Computed values

| formula | space group | system | functional | result |
|---|---|---|---|---|
| (100) Cu2Zn3 surface | Fdd2, #43 | film thickness 8.7 Å | HSEsol | calculated E_g 0.0 eV |
| LaScGa2 | P4/mmm, #123 | La_Ga^0 defect, 32 atoms per supercell | r2SCAN+SOC | density of electronic states g(E) within roughly 0.4 eV on either side of the Fermi level 0.668 states/eV per atom |